Simulation summary

* Bi2O6SiZn (R3): GGA-PBEsol mass density 8.825 g/cm3, mean NN distance 1.935 Å, lattice parameter a 5.445 Å, length of lattice vector c 13.35 Å, avg. NN distance at the Si site (6 neighbors) 1.815 Å
* C3HfV4 (P6_3/mmc), uniaxially strained by -2% along [0001]: r²SCAN density of states within about 0.4 eV of the Fermi energy 0.677 states/eV per atom, E(ε) − E(0) 5.273 meV per atom, σ_uniaxial (tensile > 0) -7.043 GPa
* CoMo (Pm-3m), fixed WMo cell: GGA-PBEsol mean NN distance 2.719 Å, avg. NN distance at the Co site (8 neighbors) 2.719 Å
* Cd6Se7Sn2Te (Pm): r²SCAN (remark: doubtful: it includes the strain energy of another functional's geometry) E_f -0.56 eV atom⁻¹
* H4O3Sr (Pmc2_1), +0.8% biaxial strain parallel to (100): HSE06@PBE computed E_g^dir 6.271 eV
* Cs2CuF4 (I4/mmm), at p = 2 GPa: GGA-PBEsol cell volume per atom 17.5 Å3/atom
* HfAl (P4/mmm), on the lattice of TiAl: PET-MAD-S 1.6 (machine-learned potential) (remark: without LO-TO splitting) highest-frequency Γ mode without LO–TO splitting 354 cm-1
* PdNiGe2 (P21/m), -1.5% uniaxial strain along [010]: LDA cell volume per atom 14.2 Å3/atom
* 19H-CSi, +1.5% biaxial strain parallel to (11-20): CHGNet 0.3.0+D3(BJ) (machine-learned potential) E(ε) − E(0) 4.313 meV per atom, average of the two in-plane principal stresses (tension taken as positive) 4.552 GPa
* barium monoferrite (BaFe2S4): r2SCAN+rVV10 net magnetic moment μ 0.00 Bohr magnetons per atom
* Al2Pb (P-3m1): GGA-PBEsol cell volume per atom 21.9 Å3/atom
* GeSi2N4 (Pm), -0.75% biaxial strain in the (010) plane: GGA-PBE harmonic mean of the directional hole effective masses 1.155 m_e, average of the two in-plane principal stresses (tension taken as positive) -3.670 GPa
* AgP2 (P2_1/c), +1% biaxial strain parallel to (001): PBEsol+D3 computed band-gap energy 0.49 eV
* GaN6Sc5 (C2/m): PET-OMAD-S (machine-learned potential) lowest ω_opt(Γ) (< 0 if imaginary) 102.5 cm-1
* BaO6PbZr2 (Pmm2), uniaxially strained by +1.6% along [001]: GGA-PBEsol cell volume per atom 14.7 Å3/atom
* MoRu3 (Imm2), uniaxially strained by +0.75% along [001]: GGA-PBEsol lattice parameter a 2.711 Å, b 8.595 Å, length of lattice vector c 4.741 Å, mass density 12.00 g/cm3, mean NN distance 2.645 Å, shortest center-to-vertex distance in the Ru coordination polyhedron 2.642 Å